We ran r2SCAN+rVV10 on the band of the free N-H stretch of hydrogen-bonded NH2 bonded to Si (one mode per cell) at the reacting site before the step N-HfCl(NH2)2* + NH3 → N-Hf(NH2)3* + HCl (earlier: HfCl4 binds at N-H and loses Cl as HCl, then NH3 replaces the grafted group's Cl with NH2, releasing HCl (twice)) on β-Si3N4(0001) with 6.0 NH2/nm² and 6.0 NH/nm² (cell covering 1.5 square nanometres) (remark: such values missed their lab check in r2SCAN+rVV10; rough for a hydrogen-bonded group) and found that its anharmonic wavenumber estimated from a Morse potential is 3391 cm-1. When polar orthorhombic HfO2 (space group Pca2_1) with 6.25% of the cations replaced by Gd and 3.12% of the anions replaced by F (stress-free, one Hf30Gd2O62F2 SQS, homogeneous ferroelectric reversal along the tetragonal-mediated path) is calculated with DFT-LDA (remark: not checked against measurements; the tetragonal structure is distorted), the switching barrier E_b is 68.0 meV per formula unit, the E_reversed − E_initial (dopants fixed in place) is 5.3 meV per formula unit and the P_s along c (ΔP/2) is 52.5 μC/cm². We ran r2SCAN with a full core hole on an O atom (neighbours Ga at 1.80 Å (which has 4 O), Ga at 1.87 Å (4 O), Ga at 2.17 Å (5 O)) in a-Ga-Zn-O (cation ratio Ga:Zn = 5:1) (sample 5, generated by quenching, no defect introduced, smeared by 1 eV, energy axis anchored to the peak position measured for ZnO) (remark: not checked against measurements; a learned potential made the glass) and found that its O K-edge absorption intensity at the top of peak 1 of 4 (as a cross section) is 1.17 Mb, its σ_abs at O K-edge peak 2 of 4 is 0.81 Mb, its O K-edge XAS peak height (absolute cross section, 3rd of 4 peaks) is 0.83 Mb and its σ_peak (O K-edge, peak 4 of 4) is 0.44 Mb. We ran HSE06 hybrid DFT on a manganese atom occupying a magnesium lattice site (Mn_{Mg}) in normal spinel magnesium aluminate (remark: this method missed its lab check on levels) and found that its PL band width W(300 K) for electron capture by the +1 state is 0.88 eV. We ran r2SCAN meta-GGA on a Zn atom (bonded to 4 O; 2.86 Å from the defect) at an O vacancy holding two H (charge 0; as two H on metals; the missing O was bonded to 2 Ga and 1 Zn; nearest metals Ga at 1.7 Å, Ga at 2.0 Å, Zn at 2.4 Å, Zn at 3.0 Å and Zn at 3.3 Å) in a-Ga-Zn-O (cation ratio Ga:Zn = 1:1) (remark: not checked against measurements; a learned potential made the glass; with the core hole its sign may differ) and found that its initial-state chemical shift of the Zn 1s binding energy from its mean in the defect-free film is -0.17 eV and its defect-induced initial-state shift in the Zn 1s binding energy of the same atom is -0.07 eV. We ran RPBE on rescaled r2SCAN geometries on the Si-C pair (Si on Cu's site and interstitial C) in CuAl2 in I4/mcm (θ phase structure, 96-site supercell) (remark: not checked against measurements; the lone Si has another site of nearly the same energy; may not be converged with the k-mesh) and found that its binding energy E_b in the most energetically favorable arrangement identified (positive values indicate attraction) is -0.007 eV. We ran r2SCAN meta-GGA on a magnesium atom occupying an aluminum lattice site (Mg_{Al}) in ScAl in Pm-3m (Δμ_i ≤ 0 and vacancy E_f ≥ 0 as the only bounds on the rich limits, no limits from other compounds) (remark: not checked against measurements) and found that its heat of solution of bulk magnesium at the Sc-rich limit is -0.43 eV and its heat of solution of bulk magnesium at the Al-rich limit is 0.55 eV. When an O atom (neighbours Ga at 2.08 Å (which has 6 O), In at 2.12 Å (6 O), Ga at 2.19 Å (5 O), In at 2.28 Å (6 O); 3.9 Å from the defect) at interstitial H (charge -1; as H on metal; nearest metals Ga at 1.7 Å, Ga at 1.9 Å, Ga at 2.8 Å, Ga at 2.9 Å and In at 3.3 Å) in In-Ga-Zn oxide (amorphous, 3:2:1 metal atomic ratio) is calculated with HSE06 on r2SCAN geometries (remark: such values missed their lab check; a learned potential made the glass; usually not the lowest form at this charge), the electric quadrupole coupling constant C_Q of the O-17 nucleus is -1.72 MHz and the EFG asymmetry parameter η is 0.80. When interstitial F in amorphous Ga-Zn oxide (Ga:Zn = 2:1) (at a site where it rests at charge -1 as a fluoride ion, with F bonded to Ga at 1.89 Å, Zn at 2.16 Å, Fermi level at the conduction band minimum, against ½F2) is calculated with HISS (remark: a learned potential made the glass; not checked against measurements; one site in one model), the formation energy of the defect in the -1 charge state is -3.84 eV. When a substitutional silver impurity (Ag_{Ge}) in diamond-cubic germanium (at the measured lattice, charge -2, spin 1/2, about Cs symmetry, nucleus: Ge with 4 Ge at 2.44 to 2.45 Å, 3.99 Å from the atom with the most spin, mean of 3 alike) is calculated with DD-PBE0 on HSE06 geometries (remark: probably depends on the cell's size; sensitive to the k-mesh; the isotropic part lacks core polarization), the isotropic ⁷³Ge hyperfine constant is -6.15 MHz and the ⁷³Ge dipolar hyperfine constant T (A∥ = a_iso + 2T) is -1.19 MHz. When Ni on Ta's site in TaN in P-62m (the lowest of the inequivalent sites, rich limits set by the pure elements or spontaneous vacancies, ignoring other compounds) is calculated with PBEsol on r2SCAN geometries (remark: not checked against measurements; may not be converged with the cell's size), the heat of solution of bulk nickel at the Ta-rich limit is 3.56 eV and the heat of solution of bulk nickel at the N-rich limit is 0.87 eV. When a wurtzite AlN(0001) capacitor with Ru(0001) electrodes under short-circuit boundary conditions (8 cation planes thick, hcp Ru strained to fit the film, abrupt single-domain model, with 2/3 N added for each outermost cation at its top interface, polarized toward the top interface) is calculated with r2SCAN+rVV10 (remark: the same calculation in HSE06 missed its lab check), the E_C − E_F at the interface that the polarisation points away from is 3.11 eV, the electron Schottky barrier height with polarization pointing toward the interface is 3.01 eV, the hole Schottky barrier height with polarization pointing away from the interface is 1.82 eV and the hole Schottky barrier height with polarization pointing toward the interface is 1.92 eV. We ran DFT (PBEsol) on polar orthorhombic (Pca21) Hf0.75Zr0.25O2 with Ga on 6.25% of the cation sites and compensating vacancies on 1.56% of the O sites (zero external stress, single Hf23Zr7Ga2O63 SQS cell, lowest-lying free (unconstrained) switching path found, 32-f.u. cell) (remark: not checked against measurements; the saddle is unconfirmed) and found that its switching barrier E_b is 29.3 meV per formula unit. When Pd_{i} diffusion in hafnium silicate in I41/amd (path: the lowest for long-range travel along one line, charge +2) is calculated with HSE06 hybrid DFT (remark: not checked against measurements), the E_m is 0.92 eV, the migration volume (positive if pressure raises the barrier) is 0.4 Å3, the ∂E_m/∂ε_biax in the (001) plane, tensile strain positive is -36 meV/% and the dE_m/dε (uniaxial stress ∥ [100], tensile ε > 0) is -17 meV/%. We ran vdW-DF2 on O3 adsorbed on bare Ag(111) (coverage 0.87 per nm², intact) (remark: the same calculation in r2SCAN+rVV10 missed its lab check) and found that its ΔE_ads (negative means binding) is -1.83 eV. We ran HISS on a chromium atom occupying a zinc lattice site (Cr_{Zn}) in wurtzite zinc oxide in P63mc (total magnetization (μB): 2 for q = +2, 3 for q = +1) (remark: such values missed their lab check) and found that its E_em for electron capture at q = +2 (vertical, if radiative) is 0.41 eV, its vertical photoionization energy for electron emission from charge state +1 is 3.29 eV, its vertical luminescence energy for valence-band hole capture, initial defect charge +1 is 0.18 eV and its vertical photoionization energy for hole emission from charge state +2 is 3.05 eV. When a tantalum atom occupying a zinc lattice site (Ta_{Zn}) in ordered Mg0.5Zn0.5O in Pmc21 (ordered alloy) is calculated with DD-RSH-CAM (remark: a lower state may be missing), the emission FWHM at 300 K for hole capture in charge state +2 is 0.54 eV. We ran r2SCAN+rVV10 on the reaction Si-H* + Cu(hfac)(vtms) → Si-Cu(vtms)* + Hhfac (ligand exchange on a hydrogen-ended surface; vtms = vinyltrimethylsilane) on Si(100)-(2×1) with a monolayer of hydrogen (one H on every dimerized Si) (calculated in a cell of 1.18 square nanometers) (remark: not checked against measurements; crowded by its periodic images) and found that its intrinsic activation energy (adsorbed state to transition state) is 0.99 eV, its E_TS relative to the separated reactants is 0.19 eV and its reverse activation energy relative to the adsorbed products is 0.13 eV. When an ordered monolayer of the amine C10H6F17N (R-NH2 → RNH2*, R = 1H,1H,2H,2H-perfluorodecyl) on clean β-Ga2O3(010) slab (1-molecule cell, 1.46 molecules/nm²) is calculated with rev-vdW-DF2 (remark: this kind of calculation missed its lab check), the monolayer height, measured from the uncoated surface's highest atom to the molecules' highest atom with H omitted is 7.2 Å. We ran G0W0@ωB97X-D3(BJ)//ωB97X-D3(BJ) on gaseous As(NH2) (name: amidoarsenic) (remark: not checked against measurements; a ground state's spin is unsure) and found that its E_B of occupied level 7 (numbered from the HOMO, degenerate levels grouped) is 17.0 eV, its E_B of occupied level 8 (numbered from the HOMO, degenerate levels grouped) is 17.9 eV, its E_B of occupied level 9 (numbered from the HOMO, degenerate levels grouped) is 19.1 eV and its E_B of occupied level 10 (numbered from the HOMO, degenerate levels grouped) is 27.1 eV. We ran HSE06 ΔSCF on r2SCAN+rVV10 geometries on a surface N atom (bonded to 3 Al, and to B of the adsorbate; level with the adsorbate-free surface's top heavy atom) beside reacted B2H6 (rearranged) on pristine AlN(10-10) (areal coverage of 1.08 per square nanometer) (remark: its lab check passed, but had no case like this; other products may be lower) and found that its N 1s BE (vs. E_vac of the adsorbate-free surface, one-point calibration to experiment) is 401.68 eV and its N 1s core-level shift with respect to the substrate line is 0.56 eV. When antipolar orthorhombic Hf0.5Zr0.5O2 (Pbca) with 6.25 cat.% Al, 6.25 cat.% Gd and charge-compensating oxygen vacancies (3.12% of O sites) (fully relaxed, single Hf14Zr14Al2Gd2O62 SQS) is calculated with r2SCAN+rVV10, the effective coordination number of Al is 5.5, the average bond length of Al is 1.932 Å, the effective coordination number of Hf is 6.7, the average bond length of Hf is 2.126 Å, the effective coordination number of Zr is 6.5 and the average bond length of Zr is 2.137 Å. When the reaction Zn-O + CH3OH → Zn-OCH3 + H-O of one molecule with one Zn-O bond in amorphous phase of InGaZnO4 (at one 1.95 Å bond picked as typical, with the attacked Zn bonded to 4 O, and the leaving O to 2 Zn and 2 In at angles of 93°, 93° and 127° to the bond, before the molecule comes) is calculated with r2SCAN+rVV10 (remark: a learned potential made the glass), the net atomic charge on the attacked Zn (Bader) is 1.31 e and the Bader charge of the leaving oxygen is -1.27 e. When the reaction CoCp(CO)2* → Co(cyclo[CCHCHCHCH])(CO)2* + H* on Co/Si-terminated CoSi(100) precovered with 14.1 Si per nm² (1.56 nm² cell) is calculated with rev-vdW-DF2 (remark: this method missed its lab check on clean surfaces' barriers; the barrier may be too high, as the path starts above the reactants' lowest state; the surface itself rearranges), the apparent activation barrier, referenced to the gas-phase reactant is 0.12 eV. When a shorted capacitor of polar (Pca21) Hf0.5Zr0.5O2 (001) between Mo(110) electrodes (8 cation planes thick, ordered alloy, bcc Mo strained to fit the film, abrupt single-domain model, polarization counted from cubic fluorite, with Hf in place of all the outermost cations at its top interface) is calculated with TASK on r2SCAN+rVV10 geometries (remark: not checked against measurements; such voltages were far off in lab checks, mostly with the wrong sign), the built-in potential at zero displacement field (top minus bottom electron barrier) is -0.06 V. We ran PBEsol on HSE06 geometries on the hydrogen–beryllium complex (H_{i}–Be_{Si}) in 4H-silicon carbide (4H, defect at Si(k), charge state 0 with S = 1/2, symmetry close to C1) and found that its total net spin on beryllium atoms is 0.03 electrons, its total net spin on carbon atoms is 0.89 electrons, its total net spin on hydrogen atoms is 0.00 electrons and its total net spin on silicon atoms is 0.08 electrons. When interstitial H in amorphous In-Sn-Zn oxide (In:Sn:Zn = 3:1:2) (mean over O sites bonded to 2 In + 2 Sn) is calculated with r2SCAN meta-GGA (remark: a learned potential made the glass; not checked against measurements), the site energy relative to the O-site mean in charge state +1 is 0.36 eV. We ran HSE06 (relaxed in HSE06) + transition-state theory with r2SCAN prefactors on oxygen vacancy in amorphous indium–tin oxide (In:Sn atomic ratio 1:1) (per-site values, averaged) (remark: a learned potential made the glass; not checked against measurements) and found that its log10(rate/s⁻¹) at T = 100 °C, vacancy migration by the lowest-barrier single hop, charge +2 is 4.2, its log10(rate/s⁻¹) at T = 250 °C, vacancy migration by the lowest-barrier single hop, charge +2 is 6.8 and its log10(rate/s⁻¹) at T = 400 °C, vacancy migration by the lowest-barrier single hop, charge +2 is 8.2. We ran PW6B95-D3(BJ)//ωB97X-D3(BJ) on the gas-phase protolysis B(CH3)3 + CH3OH → B(CH3)2(OCH3) + CH4 and found that its molar reaction enthalpy Δ_rH at T = 298 K is -147.0 kJ/mol. We ran optB88-vdW//rev-vdW-DF2 on SiH3OC(CF3)(CHC(CF3)(O)) adsorbed on Rh(100) (remark: the same calculation in rev-vdW-DF2 missed its lab check on binding energies; some starts fell apart, so it may be short-lived) and found that its harmonic Gibbs free energy of adsorption at 10 Pa and 200 °C is -1.26 eV, its harmonic Gibbs free energy of adsorption at 10 Pa and 300 °C is -0.94 eV and its harmonic Gibbs free energy of adsorption at 10 Pa and 400 °C is -0.63 eV. When the beryllium–beryllium complex (Be_{B}–Be_{B}) in h-boron nitride in P63/mmc (at the measured lattice, charge +1, spin 3/2, about C1 symmetry, nucleus: B with 3 N at 1.42 to 1.45 Å, 3.12 Å from the atom with the most spin) is calculated with HSE06 hybrid DFT (remark: in a test radical the isotropic part was over 25% off the all-electron value), the principal ¹¹B hyperfine coupling constant of smallest magnitude is -6.19 MHz, the principal ¹¹B hyperfine coupling constant with the second-largest absolute value is -8.26 MHz, the largest-magnitude principal value of the ¹¹B hyperfine tensor is -11.7 MHz and the core-polarization correction to the ¹¹B Fermi-contact hyperfine coupling is 1.62 MHz. When hafnium diboride in P6/mmm (AlB2 structure, sheared on the (10-10) plane in the [-12-10] direction, all other stresses zero) is calculated with r2SCAN meta-GGA, the ε_⊥ (normal to the slip plane) at shear strain γ = 1.4% is 0.0 %, the ε_⊥ (normal to the slip plane) at shear strain γ = 3.5% is 0.1 %, the ε_⊥ (normal to the slip plane) at shear strain γ = 7% is 0.3 %, the ε_⊥ (normal to the slip plane) at shear strain γ = 10.5% is 0.7 %, the ε_⊥ (normal to the slip plane) at shear strain γ = 14% is 1.2 % and the ε_⊥ (normal to the slip plane) at shear strain γ = 17.5% is 1.8 %.